LAK on r²SCAN geometries predicts that an O atom (bonded to 1 In, 1 Ga and 1 Zn; 3.54 Å from the defect) at an O vacancy (charge 0; the missing O was bonded to 2 Ga and 1 Zn; nearest metals Ga at 1.4 Å, Ga at 1.5 Å, Zn at 2.8 Å, In at 2.9 Å and In at 3.4 Å) in am-InGaZnO$_{4}$ (remark: such values missed their lab check; a learned potential made the glass; includes a lasting rearrangement of the glass) has a quadrupole coupling C_Q of ¹⁷O of 5.53 MHz.